Calculated properties

r2SCAN run on TmAgSi (space group P-62m) finished: mean atomic volume = 19 Å3/atom
r2SCAN run on BaMgSbF (space group P4/nmm) finished: mean atomic volume = 26 Å3/atom